Q: What does DFT (PBEsol) give for monoclinic Ga$_2$AlCd$_3$Sb$_3$Te$_3$ in Cm, #8?
A: The shear sound speed (polycrystalline) is 1.960 km s⁻¹ and the Θ$_D$ (elastic) is 206.9 K.